First-principles data

melt-quenched amorphous InGaZnO4 (quench rate 3 K/ps), O atom (bonded to 1 In, 1 Ga and 2 Zn; to 1 In, 1 Ga and 1 Zn without the defect; 2.92 Å from the defect) at an O vacancy holding one H (charge +1; as H on metal; the missing O was bonded to 1 In, 1 Ga and 2 Zn; nearest metals Zn at 1.7 Å, Zn at 1.8 Å, Ga at 2.1 Å, In at 3.0 Å and Zn at 3.2 Å); r²SCAN (remark: not checked against measurements; a learned potential made the glass; includes a lasting rearrangement of the glass; without the cell's charged background, about 0.2 eV higher per unit of positive charge; with the core hole its sign may differ); O 1s XPS binding energy shift (initial-state approximation) referenced to the mean of all O sites in the defect-free film 0.62 eV; initial-state O 1s core-level shift (CLS) from the same atom's binding energy in the pristine structure 0.34 eV